First-principles data

r2SCAN+U gives NbCrCa2O6 [P21/c, monoclinic] a high-frequency edge of the phonon DOS of 805 1/cm, a ⟨ω_ph⟩ of 357 1/cm, a Debye temperature θ_D from the average phonon frequency of 684 K, a maximum phonon gap width Δω_max of 130 1/cm, a zero-point energy correction of 66.4 meV/atom and a c_V(298 K) of 0.599 J/g·K. r2SCAN with spin–orbit coupling gives holes in ScAlTeO6 [P-31c] a thermoelectric power (TEP) at 900 K with doping of 1e+18 per cubic centimetre of 898 μV K⁻¹, a thermoelectric power (TEP) at 900 K with doping of 1e+19 per cubic centimetre of 700 μV K⁻¹, a thermoelectric power (TEP) at 900 K with doping of 1e+20 per cubic centimetre of 501 μV K⁻¹ and a thermoelectric power (TEP) at 900 K with doping of 1e+21 per cubic centimetre of 303 μV K⁻¹. r2SCAN meta-GGA predicts that ZnMg5O6 [C2/m, monoclinic] has an average on-site force constant of Mg of 188 N/m, an average on-site force constant of Zn of 150 N/m and an average on-site force constant of O of 191 N/m. r2SCAN meta-GGA gives Rh6SrAs4 [P-6m2, hexagonal] an intrinsic resistivity at 300 K of 55.0 μΩ cm. r2SCAN with spin–orbit coupling gives holes in ordered CuGa0.5Al0.5O2 [P-3m1, trigonal] a thermoelectric power (TEP) at 600 K with doping of 1e+18 per cubic centimetre of 886 μV K⁻¹, a thermoelectric power (TEP) at 600 K with doping of 1e+19 per cubic centimetre of 688 μV K⁻¹, a thermoelectric power (TEP) at 600 K with doping of 1e+20 per cubic centimetre of 489 μV K⁻¹ and a thermoelectric power (TEP) at 600 K with doping of 1e+21 per cubic centimetre of 288 μV K⁻¹. r2SCAN meta-GGA predicts that Ca2GaTaO6 [P21/c] has an effective longitudinal optical phonon frequency of 77 meV. r2SCAN meta-GGA gives Cu2CdSiSe3S [Cm] a pressure coefficient of the highest-frequency mode of 8.4 cm-1/GPa, a Grüneisen parameter of the highest-frequency mode of 1.28, a smallest Gruneisen parameter of phonon modes at 50 cm-1 and above of -2.1 and a bulk modulus of 70 GPa. r2SCAN+rVV10 gives ordered Mg0.2Cd0.8Se [R3m, rhombohedral] an average on-site force constant of Mg of 93 N/m, an average on-site force constant of Cd of 92 N/m and an average on-site force constant of Se of 116 N/m.